compound; space group; functional; result
Ba3Si3Zn; Imm2; r2SCAN; "V_zz at the Zn nucleus 10.6 ×10²¹ V/m²; η_Q(Zn) 0.30; unsigned quadrupole coupling constant (QCC) of Zn 31.3 MHz; highest nuclear quadrupole resonance frequency of zinc 9.23 MHz"
La4RuAl; C2/c; r2SCAN; "V_zz at the Ru nucleus 9.85 ×10²¹ V/m²; η_Q(Ru) 0.74; unsigned quadrupole coupling constant (QCC) of Ru 110 MHz; highest nuclear quadrupole resonance frequency of ruthenium 30.2 MHz; V_zz at the Al nucleus -1.53 ×10²¹ V/m²; η_Q(Al) 0.66"
La2Ni4GaSn3; P-4m2; r2SCAN; "V_zz at the La nucleus 3.56 ×10²¹ V/m²; η_Q(La) 0.21; unsigned quadrupole coupling constant (QCC) of La 17.7 MHz; highest nuclear quadrupole resonance frequency of lanthanum 3.78 MHz; V_zz at the Ga nucleus -3.90 ×10²¹ V/m²; η_Q(Ga) 0.00"
Rb2PbZnO4; I-4; r2SCAN; "V_zz at the Pb nucleus 11.9 ×10²¹ V/m²; η_Q(Pb) 0.00; V_zz at the Zn nucleus 4.52 ×10²¹ V/m²; η_Q(Zn) 0.00; unsigned quadrupole coupling constant (QCC) of Zn 13.3 MHz; highest nuclear quadrupole resonance frequency of zinc 4.00 MHz"
HoAuAl; Pnma; r2SCAN; "V_zz at the Al nucleus 1.74 ×10²¹ V/m²; η_Q(Al) 0.23; unsigned quadrupole coupling constant (QCC) of Al 6.15 MHz; highest nuclear quadrupole resonance frequency of aluminum 1.83 MHz"
BiO6SbTi; P-31c; r2SCAN; "V_zz at the O nucleus 6.41 ×10²¹ V/m²; η_Q(O) 0.88; unsigned quadrupole coupling constant (QCC) of O 3.97 MHz; highest nuclear quadrupole resonance frequency of oxygen 1.07 MHz"
InPdRu2Sc4; R-3m; r2SCAN; "V_zz at the Ru nucleus -1.10 ×10²¹ V/m²; η_Q(Ru) 0.00; unsigned quadrupole coupling constant (QCC) of Ru 12.3 MHz; highest nuclear quadrupole resonance frequency of ruthenium 3.68 MHz; V_zz at the Pd nucleus 1.59 ×10²¹ V/m²; η_Q(Pd) 0.00"
BaBi2Ga; P4/mmm; r2SCAN+rVV10; "V_zz at the Ba nucleus -2.35 ×10²¹ V/m²; η_Q(Ba) 0.00; unsigned quadrupole coupling constant (QCC) of Ba 13.4 MHz; highest nuclear quadrupole resonance frequency of barium 6.70 MHz; V_zz at the Ga nucleus 3.10 ×10²¹ V/m²; η_Q(Ga) 0.00"
SrZn2Ga3; P6/mmm; r2SCAN; "V_zz at the Sr nucleus 1.99 ×10²¹ V/m²; η_Q(Sr) 0.00; unsigned quadrupole coupling constant (QCC) of Sr 14.7 MHz; highest nuclear quadrupole resonance frequency of strontium 2.44 MHz; V_zz at the Zn nucleus -3.57 ×10²¹ V/m²; η_Q(Zn) 0.00"
In4S9Sb2; P-3c1; r2SCAN; "V_zz at the Sb nucleus 0.57 ×10²¹ V/m²; η_Q(Sb) 0.00; unsigned quadrupole coupling constant (QCC) of Sb 7.43 MHz; highest nuclear quadrupole resonance frequency of antimony 2.23 MHz"
CsCuHg2Cl8; P-1; r2SCAN+rVV10; "V_zz at the Cs nucleus 6.89 ×10²¹ V/m²; η_Q(Cs) 0.14; unsigned quadrupole coupling constant (QCC) of Cs 0.572 MHz; highest nuclear quadrupole resonance frequency of cesium 0.122 MHz; V_zz at the Cu nucleus -14.9 ×10²¹ V/m²; η_Q(Cu) 0.01"
Cl5OTl2W; I4mm; r2SCAN+U+rVV10; "V_zz at the Tl nucleus 5.18 ×10²¹ V/m²; η_Q(Tl) 0.13; V_zz at the W nucleus -13.7 ×10²¹ V/m²; η_Q(W) 0.00; V_zz at the O nucleus -5.82 ×10²¹ V/m²; η_Q(O) 0.00"